Simulation summary

## WMo3P6SbAs [Cm]
PET-OMAD-S (machine-learned potential) results
E_form: -0.44 eV per atom

## monoclinic ordered Ba0.5Sr0.5In2P2 [P2/m]
r²SCAN results
E_form: -0.76 eV per atom

## triclinic YBi5Sc2O12 [P1]
AM05 results
remark: doubtful: it includes the strain energy of another functional's geometry
E_form: -2.03 eV per atom

## cubic Mn3CoSi [P213]
PBEsol results
E_form: -0.29 eV per atom

## tetragonal Zr4FeAg [P4/mcc]
PBEsol results
E_form: -0.13 eV per atom

## monoclinic IrPt2S6 [C2/m], 2D sheet, 1-layer
rVV10 results
E_form: -0.30 eV per atom

## monoclinic ordered Co3Ga2Sn1.5Ge0.5 [C2]
PBEsol results
remark: doubtful: it relaxed to a cell whose proportions differ from the given one's by over 8%
E_form: -0.18 eV per atom

## cubic TaOsSb [F-43m]
PBEsol results
E_form: -0.22 eV per atom